Computed values

## Sc3SiS2 in Immm, -0.5% biaxial strain in the (001) plane
r2SCAN meta-GGA results
longest distance from S to its first shell of neighbours: 2.662 Å
strain normal to the (001) plane: 0.301 %

## LaPS in Pnma
HSE06 hybrid DFT results
longest distance from S to its first shell of neighbours: 3.005 Å